When As<sub>Al</sub> in sapphire (aluminium oxide) (most stable geometry for each charge state) is calculated with DD-r2SCAN (remark: the supercell may bias an open shell's anisotropy; not checked against measurements), the dE_f/dε_∥ ((001) biaxial strain, tension positive, charge state -1, E<sub>F</sub> = E<sub>VBM</sub>) is -511 meV/% and the rate of change of formation energy with axial tensile strain, stress applied along [100] only, charge -1, electron chemical potential at the valence band maximum is -180 meV/%.
We ran DFT-r2SCAN on Ti on Hf's site in HfO2 (space group Pca21) (in its lowest form at each charge) (remark: the supercell may bias an open shell's anisotropy; not checked against measurements) and found that its dE_f/dε_∥ ((001) biaxial strain, tension positive, charge state -1, E<sub>F</sub> = E<sub>VBM</sub>) is 37 meV/% and its rate of change of formation energy with axial tensile strain, stress applied along [100] only, charge -1, electron chemical potential at the valence band maximum is 25 meV/%.
When interstitial Pt in alpha-quartz SiO2 (space group P3221) (in its lowest form at each charge) is calculated with DD-r2SCAN (remark: the supercell may bias an open shell's anisotropy; not checked against measurements), the dE_f/dε_∥ ((001) biaxial strain, tension positive, charge state +1, E<sub>F</sub> = E<sub>VBM</sub>) is -85 meV/%, the strain derivative of the defect formation energy for uniaxial stress along [100] (tensile strain positive), charge state +1, E<sub>F</sub> at the VBM, minimum over defect orientations is -53 meV/% and the formation energy change per unit tensile strain under [100] uniaxial stress, highest value over orientations, q = +1, E<sub>F</sub> at the valence band maximum is -11 meV/%.